Calculated properties

- K3GeSe3 [C2/m], -3.6% biaxial strain in the (010) plane: PBEsol (remark: without LO-TO splitting) highest-frequency Γ mode without LO–TO splitting 301 cm^-1
- lithium hafnium rhodium silicide (LiHfRhSi) [#216]: r2SCAN (remark: doubtful) hole effective mass (harmonic mean over directions) 0.616 m₀
- TiRu2 intermetallic [#227]: SevenNet-0 (machine-learned potential) ΔH_f -0.21 eV atom⁻¹
- Al4Ga2N3P3 [Cm]: BEEF-vdW V/N 15.7 Å3/atom